low-density amorphous InGaZnO₄ (4.75 g/cm³), O atom (neighbours Ga at 1.94 Å (which has 4 O), In at 2.10 Å (4 O), In at 2.11 Å (5 O); 3.02 Å from the defect) at an O vacancy (charge +1; the missing O was bonded to 3 In; nearest metals In at 1.8 Å, In at 2.0 Å, In at 2.2 Å, Zn at 3.2 Å and Zn at 3.4 Å) | LAK on r2SCAN geometries (remark: a learned potential made the glass; this form is never the stable one in HSE06) | s contribution to the local spin moment in the PAW sphere: 0.008 electrons | p-orbital spin population in the atom's PAW sphere: 0.065 electrons
amorphous oxide with a metal composition of In:Ga:Zn = 1:2:1, O atom (neighbours In at 2.07 Å (which has 5 O), In at 2.09 Å (5 O), In at 2.24 Å (5 O); 3.09 Å from the defect) at an O vacancy holding two H (charge +1; as H2; the missing O was bonded to 2 In, 1 Ga and 1 Zn; nearest metals Zn at 2.3 Å, In at 2.3 Å, In at 2.5 Å, Ga at 2.5 Å and In at 3.3 Å) | DFT (r2SCAN) (remark: a learned potential made the glass; this form is never the stable one in HSE06) | s contribution to the local spin moment in the PAW sphere: 0.002 electrons | p-orbital spin population in the atom's PAW sphere: 0.041 electrons
amorphous oxide with a metal composition of In:Ga:Zn = 1:3:2, Zn atom (neighbours O at 1.97, 1.97, 2.01 and 2.10 Å; nearest metal Ga at 3.11 Å; 3.7 Å from the defect) at an O vacancy holding one H (charge 0; as H on metal; the missing O was bonded to 2 Ga and 1 Zn; nearest metals Zn at 1.4 Å, Ga at 1.9 Å, Ga at 2.3 Å, Zn at 3.1 Å and Zn at 3.7 Å) | DFT (r2SCAN) (remark: a learned potential made the glass; this form is never the stable one in HSE06) | s contribution to the local spin moment in the PAW sphere: 0.003 electrons | p-orbital spin population in the atom's PAW sphere: 0.004 electrons | d-orbital spin population in the atom's PAW sphere: 0.003 electrons
amorphous Ga₂O₃, O atom (neighbours Ga at 1.85 Å (which has 3 O), Ga at 1.91 Å (5 O), Ga at 1.95 Å (5 O); 2.91 Å from the defect) at an O vacancy (charge +1; the missing O was bonded to 3 Ga; nearest metals Ga at 1.7 Å, Ga at 2.0 Å, Ga at 2.3 Å, Ga at 3.1 Å and Ga at 3.6 Å) | HSE06 on r2SCAN geometries (remark: a learned potential made the glass; this form is never the stable one in HSE06) | s contribution to the local spin moment in the PAW sphere: 0.006 electrons | p-orbital spin population in the atom's PAW sphere: 0.054 electrons
amorphous Ga-Zn mixed oxide with a molar Ga-to-Zn ratio of 1:5, O atom (neighbours Ga at 1.85 Å (which has 3 O), Zn at 1.97 Å (4 O), Zn at 2.03 Å (4 O), Zn at 2.20 Å (5 O); 2.97 Å from the defect) at an O vacancy (charge +1; the missing O was bonded to 1 Ga and 3 Zn; nearest metals Ga at 1.5 Å, Zn at 1.9 Å, Zn at 2.2 Å, Zn at 2.3 Å and Zn at 3.4 Å) | DFT (r2SCAN) (remark: a learned potential made the glass; this form is never the stable one in HSE06) | s contribution to the local spin moment in the PAW sphere: 0.003 electrons | p-orbital spin population in the atom's PAW sphere: 0.072 electrons
amorphous Ga-Zn mixed oxide with a molar Ga-to-Zn ratio of 1:1, O atom (neighbours Ga at 1.83 Å (which has 3 O), Ga at 2.01 Å (5 O), Ga at 2.01 Å (5 O); 2.84 Å from the defect) at an O vacancy (charge +1; the missing O was bonded to 1 Ga and 2 Zn; nearest metals Ga at 1.6 Å, Zn at 1.8 Å, Zn at 2.3 Å, Ga at 3.1 Å and Ga at 3.5 Å) | LAK on r2SCAN geometries (remark: a learned potential made the glass; this form is never the stable one in HSE06) | s contribution to the local spin moment in the PAW sphere: 0.003 electrons | p-orbital spin population in the atom's PAW sphere: 0.050 electrons